## HgBa2CoO4 (space group P4/mmm)
RPBE results
density of states within about 0.2 eV of the Fermi level: 0.325 states/eV per atom
spin polarisation near the Fermi level: -55.50 %
largest spin moment on one atom: 1.690 μB

## KLaSn2O6 (space group P4/mmm), -0.8% biaxial strain in the (100) plane
DFT (PBEsol) results
volume: 13.2 Å³/atom

## ordered In0.5Ga0.5AlSe3 (space group P-3m1)
PBE+D2 results
density of states within about 0.2 eV of the Fermi level: 0.364 states/eV per atom

## Pb2CuN2 (space group I4/mmm), on the lattice of Pb2ZnN2
DFT-LDA results
density of states within about 0.2 eV of the Fermi level: 0.348 states/eV per atom

## NaMgAs (space group P4/nmm), -0.75% uniaxial strain along [001]
LDA+SOC results
calculated smallest direct gap: 0.733 eV

## AuBe5-type ZrNi5
PW91 results
remark: doubtful
net magnetic moment: 0.09 μB/atom

## InScN2 (space group P3m1)
HSEsol results
calculated smallest direct gap: 2.446 eV

## PbCdTe2 (space group P3m1)
DFT (PBE) results
volume: 41.6 Å³/atom

## ordered Sn0.75Ge0.25S2, atomically thin sheet, +3% uniaxial strain along a shortest lattice vector, other dimensions held
DFT (r2SCAN) results
ionization energy: 7.09 eV

## PdPtNi2 (space group P2/m)
DFT (PBE) results
density: 12.93 g/cm³
mean distance to the nearest neighbour: 2.632 Å
lattice constant a: 4.513 Å
lattice constant b: 2.711 Å
lattice constant c: 4.685 Å
β of the conventional cell: 110.2 °

## TaNbC (space group P3m1)
RPBE results
calculated band gap: 0.00 eV

## Ru2CoNiAl4 (space group Cmmm), -2% biaxial strain in the (001) plane
SCAN results
density of states within about 0.2 eV of the Fermi level: 0.439 states/eV per atom